SrRh4Si3 [P4/mmm], neutral Si-on-Rh antisite, 32-atom cell, from the pure elements
functional: PBEsol
E_form: 1.25 eV

Tl2InBiBr6 [#146], neutral H at an interstitial site (H(i)), 30-atom cell, μ_i = μ_i(pure element)
functional: BEEF-vdW
remark: doubtful: it includes the strain energy of another functional's geometry
E_form: 1.40 eV

Ge3Si7C2 [P3m1], neutral C interstitial, 36-atom cell, from the pure elements
functional: r2SCAN+D3(BJ)
remark: doubtful: the cells may differ in a second way, such as a distortion that only some of them made, so their differences needn't come from the stated change
E_form: 1.32 eV

Ca2PtPdSn4 [#38], neutral Pt monovacancy (V(Pt)), 32-atom cell, μ_i = μ_i(pure element)
functional: PET-OMAD-S (machine-learned potential)
E_form: 2.03 eV